rSCAN predicts that LaYO3 (P3m1) (remark: doubtful: it includes the strain energy of another functional's geometry) has an E<sub>form</sub> of -3.73 eV atom⁻¹.

LDA predicts that GaAlNP (P3m1, trigonal) (-3% biaxial strain parallel to (0001)) has a lowest ω<sub>opt</sub>(Γ) (< 0 if imaginary) of 63.52 cm-1.

WC predicts that MnFe2Pt (P-6m2) (remark: doubtful) has a net magnetic moment μ of 0.53 Bohr magnetons per atom.

LDA gives BN (P63/mmc) (+0.5% biaxial strain in the (0001) plane) (remark: doubtful) a direction-averaged hole mass m<sub>h</sub> (harmonic mean) of 1.105 m_0.

PBEsol gives WTiS<sub>3</sub>Se (P3m1, trigonal) an electronic density of states near the Fermi level (within about 0.2 eV) of 0.275 states/eV per atom.

PBE+U predicts that wurtzite zinc(II) oxide (P6<sub>3</sub>mc, hexagonal) (-2% [1-100] uniaxial strain) has an average electron effective mass of 0.21 m_0. In the lab, unstrained ZnO (hexagonal, P63mc) shows an electron mass of 0.27 m_e (300 K).

Stillinger-Weber (force field) gives ordered ZnSe<sub>0.25</sub>Te<sub>0.75</sub> (Pmm2, orthorhombic) a Hill-averaged shear modulus G<sub>H</sub> of 25.72 GPa, a VRH Young's modulus of 68.01 GPa, a polycrystalline Poisson's ratio ν (Hill average) of 0.322, an aggregate compressional wave velocity V<sub>P</sub> of 4.192 km/s, a transverse sound velocity v<sub>t</sub> of the polycrystalline aggregate of 2.148 km/s and a Debye temperature from elastic constants of 239.0 K.

PBE predicts that Mo<sub>3</sub>Co<sub>2</sub>C (P4<sub>1</sub>32, cubic) has a net magnetic moment μ of 0.36 Bohr magnetons per atom.

LDA gives ordered Ge<sub>0.75</sub>Si<sub>0.25</sub> (R3m, rhombohedral) a volume per atom of 21.8 Å3/atom.

r²SCAN+rVV10 gives ordered MoS<sub>0.75</sub>Te<sub>1.25</sub> (Cm, monoclinic) (-1.5% [100] uniaxial strain) a strain energy per atom of 0.884 meV atom⁻¹ and a uniaxial stress σ (positive in tension) of -0.723 GPa.

EAM (force field) gives PtNiCu2 (R3m) (+1% biaxial strain in the (10-10) plane) a strain energy per atom of 1.476 meV atom⁻¹ and an average in-plane normal stress (+ tensile, − compressive) of 1.902 GPa.

PET-OMat-S (machine-learned potential) predicts that RuFe<sub>3</sub>Si<sub>4</sub> (R3, rhombohedral) (+0.5% biaxial strain parallel to (0001)) (remark: without LO-TO splitting) has a highest phonon wavenumber at q = 0 (without LO–TO splitting) of 457 cm-1.

PBEsol gives MnZn<sub>3</sub> (Pm-3m, cubic) (remark: not the ground state) an elastic constant C<sub>12</sub> of 77.54 GPa, an elastic constant C<sub>44</sub> of 80.81 GPa, a largest local magnetic moment (spin contribution) of 2.629 μ_B, a polycrystalline Poisson's ratio ν (Hill average) of 0.257, an aggregate compressional wave velocity V<sub>P</sub> of 4.782 km/s and a transverse sound velocity v<sub>t</sub> of the polycrystalline aggregate of 2.736 km/s. In experiments on MnZn3 (α), the ordered moment is 2.5 μB (for Mn, neutron diffraction).

LDA gives a two-dimensional (2D) nanosheet of Ge<sub>2</sub>PBr an IP of 5.91 eV.

PET-MAD-S 1.6 (machine-learned potential) gives ordered Hg<sub>0.5</sub>Zn<sub>0.5</sub>S (P6<sub>3</sub>mc, hexagonal) (+4.5% shear, axes [1-100] and [0001]) a strain energy per atom of 2.620 meV atom⁻¹ and a shearing stress of 0.806 GPa.

rigid-ion Morse (force field) predicts that Zn<sub>2</sub>SnGeO<sub>6</sub> (R3, rhombohedral) has a volume per atom of 10.4 Å3/atom.